We ran HSE06-D3(BJ) on r²SCAN+rVV10 geometries on a heterobilayer with PtS2 on top of polar CuGaP2Se6 (√3×√3 overlayer rotated by 30° on a 1×1 polar layer strained to match it, the polar layer's out-of-plane polarization pointing into PtS2, which sits on the side holding the Cu) (remark: not checked against measurements; the polarity is only the starting one, as the polar layer doesn't keep both) and found that its vacuum-to-vacuum electrostatic potential step (top minus bottom) is -0.267 V.